DFT results

V2SI2 (P-3m1) was studied in r2SCAN+rVV10, where its max. atomic moment equals 2.37 μB, its magnetisation μ_0M equals 0.00 T and its magnetic energy difference ΔE = E_other − E_FM (lowest-energy other order) equals -205.9 meV per magnetic atom.

Within r²SCAN, Fe2Se3 (Cc) is found to have a max. atomic moment of 3.43 μB, a magnetisation μ_0M of 0.00 T and a magnetic energy difference ΔE = E_other − E_FM (lowest-energy other order) of -489.9 meV per magnetic atom.